{"formula": "KRhSeS", "sg": "C2/m", "xc": "rVV10", "remark": "doubtful: it includes the strain energy of another functional's geometry", "mixing energy relative to KRhSe2 and KRhS2 in the P-3m1 structure [meV/atom]": 11.67}
{"formula": "platinum silicide (PtSi)", "case": "(100)-cut slab, approximately 8 Å thick, with Al on the outermost Si sites", "xc": "r²SCAN", "electronic DOS in a window of about ±0.2 eV centered on the Fermi energy [states/eV per atom]": 0.452}
{"formula": "ε-FeSi-type nickel monosilicide", "case": "silicon-site silver, 1/16 substitution", "xc": "HSEsol", "electronic DOS in a window of about ±0.4 eV centered on the Fermi energy [states/eV per atom]": 0.204}
{"formula": "FeGeOS(010)", "sg": "P212121", "case": "film 3.6 angstroms in thickness", "xc": "LDA", "electron affinity [eV]": 4.50}
{"formula": "lithium indium diphosphate (LiInP2O7)", "sg": "P21", "case": "indium-site tin, 1/4 substitution", "xc": "LAK", "total magnetization of the cell [μB]": 1, "maximum atom-resolved spin moment [μB]": 0.418}
{"formula": "β-zinc molybdate", "case": "zinc-site iron, 1/4 substitution", "xc": "PBEsol", "calculated HOMO-LUMO gap [eV]": 0.057}
{"formula": "HfSc2Ru2Ga", "sg": "I4/mmm", "xc": "rev-vdW-DF2", "remark": "doubtful: it includes the strain energy of another functional's geometry", "mixing energy relative to Sc3Ru2Ga and Hf3Ru2Ga in the P4/mmm structure [meV/atom]": -21.33}
{"formula": "W3Ni2N", "sg": "P4132", "case": "nitrogen-site phosphorus, 1/4 substitution", "xc": "r²SCAN", "unit-cell edge length a [Å]": 6.726, "average distance from the dopant site to its 6 nearest neighbors [Å]": 2.259, "ΔV/V (per-atom volumes) [%]": 4.617}
{"formula": "In5AlP5As", "sg": "Cm", "case": "neutral oxygen in an interstitial position, periodic cell with 36 atoms", "xc": "HSE06", "calculated largest E_g near the Fermi energy [eV]": 1.585, "calculated HOMO-LUMO gap [eV]": 1.585}
{"formula": "Fe4Pt2Pd3(100)", "sg": "C2/m", "case": "film 12.0 angstroms in thickness", "xc": "r²SCAN", "remark": "doubtful", "spin polarization around the Fermi energy [%]": -68.42}
{"formula": "antifluorite sodium selenide", "case": "selenium-site phosphorus, 1/8 substitution", "xc": "r²SCAN", "total magnetization of the cell [μB]": 1.001, "maximum atom-resolved spin moment [μB]": 0.335}
{"formula": "Ba2Nb5O9", "sg": "P4/mmm", "case": "niobium-site sodium (5-fold site), 1/10 substitution", "xc": "HSE06", "substitution energy E_sub [eV]": 1.06}